{"formula": "Zr3CP", "sg": "Cmcm", "xc": "vdW-DF3-opt2", "remark": "doubtful: it includes the strain energy of another functional's geometry", "heat of formation [eV per atom]": -1.14}
{"formula": "Mg4RhAu2Ag", "sg": "R-3m", "xc": "DFT-HSE06", "remark": "doubtful: it includes the strain energy of another functional's geometry", "heat of formation [eV per atom]": -0.52}
{"formula": "ordered ScFe2Si0.5Ge0.5C", "sg": "Amm2", "xc": "DFT-HSE06", "heat of formation [eV per atom]": 0.08}
{"formula": "Sc2Pd2Sn", "sg": "P4/mbm", "xc": "r2SCAN+SOC", "remark": "doubtful: it includes the strain energy of another functional's geometry", "heat of formation [eV per atom]": -0.92}